Computed values

formula; space group; system; functional; remark; result
gas-phase dissociative electron attachment e⁻ + SiCl3(NEtMe) → SiCl3⁻ + NEtMe; -; -; ωB97M-V//ωB97X-D3(BJ); not checked against measurements; E_th (thermochemical, 0 K) 1.17 eV
beta-Si3N4; P63/m; Mg on Si's site, charge 0, Cs symmetry, local vibrational mode: the 3rd highest of 6, mostly of atoms other than the defect's Mg, in a phonon gap; RPBE at r²SCAN's lattice; its lab check passed, but had no case like this; harmonic vibrational wavenumber 829 cm⁻¹
SiCl3F adsorbed on Si-terminated C54-TiSi2(111); -; -; detailed balance with unit sticking on r²SCAN+rVV10//rev-vdW-DF2; the same calculation in rev-vdW-DF2 missed its lab check on binding energies; "log₁₀ of the desorption rate coefficient in s⁻¹ at 200 °C 12.7; log₁₀ of the desorption rate coefficient in s⁻¹ at 300 °C 13.2; log₁₀ of the desorption rate coefficient in s⁻¹ at 400 °C 13.5"
Co; P6_3/mmc, no. 194; (0001) cleavage with H occupying interstitial sites on the fracture plane, 38.25 H per nm² or 2 per primitive cell of the plane, neutral cell, cut between atomic planes 1.98 Å apart; r²SCAN on rescaled PBEsol geometries; not checked against measurements; "change in rigid work of separation per H atom relative to the pure crystal -0.22 eV; critical cleavage stress σ_c for rigid separation, estimated at the PBEsol peak-stress opening 30.1 GPa; relative change in peak traction with respect to the pure crystal, estimated at the PBEsol peak opening -13.6 %"
Ir; Fm-3m, no. 225; bound vacancy–helium pair, He next to 12 Ir, including the vacancy's formation, He taken from He gas; RPBE on rescaled r²SCAN geometries; not checked against measurements; "solution energy without ZPE correction 3.17 eV; impurity solution energy after r2SCAN zero-point correction 3.27 eV"
free-standing (111) slab of polar orthorhombic (Pca21) Hf0.5Zr0.5O2 with 4 cation layers; -; polar axis c, Hf and Zr in alternate planes, with 1 × (OH⁻ added on the positive face and H⁺ added on the negative face) per 45 Å² cell; r²SCAN+rVV10; not checked against measurements; "specific surface energy (mean of both faces, relative to the crystal and free H2O at 0 K) 1.22 J/m^2; relative energy (references: bulk monoclinic P21/c and free H2O, 0 K) 471.5 meV per cation; parent-crystal ΔE vs. bulk monoclinic (P21/c) 38.7 meV per cation; reaction energy relative to the bare film per pair of charges added to the surfaces, with uptake of H2O (negative if favorable) -2.310 eV"
substitutional Ru on the Mo site in freestanding 2H-MoSe2 monolayer; -; -; dielectric-dependent range-separated hybrid r²SCAN; such values missed their lab check; "acceptor level (0/−) above E_v 2.03 eV; acceptor level (0/−) below E_c 0.41 eV; ε(0/-1) vs. vacuum -3.96 eV"
free-standing wurtzite (P6_3mc) ZnO(0001) slab with 4 cation layers; -; bare, faces named by its polarization as cut; LDA on r²SCAN+rVV10 geometries; "not checked against measurements; the film left that phase as it relaxed, and what it became depends on the search"; "surface excess energy per unit area relative to the parent crystal, averaged over both sides 1.120 J/m^2; energy above the bulk wurtzite phase (P63mc) 315.9 meV per cation; vacuum level offset ΔE_vac (positive polar face minus negative polar face) 0.00 eV"
polar Pca2₁ phase of ZrO2 with 12.5 cat.% Ce; -; (111) film at 0% biaxial strain, one quasi-random Zr28Ce4O64 cell; r²SCAN+rVV10; -; "theoretical density 6.153 g/cm3; effective frequency of the polar phonons 286 cm⁻¹"
gas-phase reaction Ga(MeCp) → Ga + MeCp; -; -; CCSD(T)//PBE0-D3(BJ); not checked against measurements; bond dissociation energy at 298 K (as an enthalpy) 346.1 kJ/mol
gaseous Rh(EtCp)2⁺; -; singlet, cation of: bis(ethylcyclopentadienyl)rhodium; ωB97X-D3(BJ); -; zero-point energy E_ZP 7.797 eV
amorphous mixed oxide of indium, gallium and zinc in the atomic proportions 1:3:2; -; "O atom (bonded to 1 Ga and 2 Zn; 2.00 Å from the defect) at interstitial H (charge +1; as a hydroxyl; nearest metals Ga at 2.5 Å, In at 2.6 Å, Zn at 2.7 Å, Ga at 2.9 Å and Ga at 3.3 Å)"; LAK on r²SCAN geometries; "such values missed their lab check; a learned potential made the glass"; C_Q(¹⁷O) 3.03 MHz